First-principles data

At the PBE+D3(BJ) level, a sheet of MoSeTe (space group Pm) (2 ML) (remark: doubtful) shows a work function of 4.6 eV. According to DFT-PBEsol, Pb substituting for Sb in CuMnSb (space group I-4m2) (1 in 8) has a density of states within about 0.4 eV of the Fermi level of 0.400 states/eV per atom, a spin polarisation near the Fermi level of 1.15 %, a net spin moment of the cell of 0.114 μB and a largest spin moment on one atom of 3.788 μB. According to DFT-PBEsol, a sheet of Al4In2Te3Se3 (remark: doubtful) has an electron affinity of 3.7 eV. At the DFT-PBE level, a Sc-on-Ta substitution (ScTa) (site 1 of 4) in TaSiC₂ (space group P3m1) (1 out of 12) (remark: doubtful: it includes the strain energy of another functional's geometry) shows a substitution energy of -0.8 eV. At the DFT-r2SCAN level, neutral B in an interstitial position (Bᵢ) in MoAl₁₂ (space group Im-3) (26-atom simulation cell, Mo-rich chemical potentials) (remark: doubtful: it includes the strain energy of another functional's geometry) shows a formation energy of 0.7 eV. According to DFT-PBE, a (001) slab of Pd₃B (space group Pnma) (4.8 Å slab) has a work function of 4.8 eV. At the DFT-PBE level, a (100) slab of HfTi₅N₆ (space group C2/m) (13.5 Å slab) (remark: doubtful: it includes the strain energy of another functional's geometry) shows a surface energy of 2.8 J/m2. According to DFT-HSE06, V substituting for Sn in SnGeO4 (space group P-421m) (25% V) (remark: doubtful) has a calculated widest gap near the Fermi level of 3.095 eV.